DFT results

## ordered Zr0.5Ti0.5Se2 in P2/m, no. 10, Li on the Ti site (Li_Ti), sublattice concentration 1/4
rVV10 results
density of states within about 0.4 eV of the Fermi level: 0.446 states/eV per atom

## B2 CoAl in Pm-3m
HSE06 results
density of states within about 0.4 eV of the Fermi level: 0.254 states/eV per atom